Simulation summary

We ran r2SCAN on a pair of substitutional nickel (replacing molybdenum) and interstitial carbon atoms in cubic molybdenum (Im-3m) (108-site supercell) (remark: not checked against measurements; the interaction reaches far, so further shells and periodic images may matter; only an order of magnitude, with no vibrational entropy) and found that its log10 of the equilibrium pairing constant (the pairs' concentration over the product of the lone atoms', all per host atom, in dilute solution at 100 °C) is 16.0 and its log10 of the equilibrium pairing constant (the pairs' concentration over the product of the lone atoms', all per host atom, in dilute solution at 400 °C) is 9.0.

We ran PBEsol on rescaled r²SCAN geometries on the defect pair of aluminum and off-center chlorine, each replacing one ruthenium atom, in hexagonal ruthenium (P63/mmc) (96-site supercell) (remark: not checked against measurements; may include binding to the vacancy beside Cl; the interaction reaches far, so further shells and periodic images may matter; only an order of magnitude, with no vibrational entropy) and found that its log10 of the equilibrium pairing constant (the pairs' concentration over the product of the lone atoms', all per host atom, in dilute solution at 100 °C) is 4.3 and its log10 of the equilibrium pairing constant (the pairs' concentration over the product of the lone atoms', all per host atom, in dilute solution at 400 °C) is 2.8.

We ran PBEsol on rescaled r²SCAN geometries on the substitutional Co-Ti pair (both on Cu sites) in cubic copper (Fm-3m) (108-site supercell) (remark: not checked against measurements; the functionals find different magnetic states; only an order of magnitude, with no vibrational entropy) and found that its log10 of the equilibrium pairing constant (the pairs' concentration over the product of the lone atoms', all per host atom, in dilute solution at 100 °C) is 7.3 and its log10 of the equilibrium pairing constant (the pairs' concentration over the product of the lone atoms', all per host atom, in dilute solution at 400 °C) is 4.5.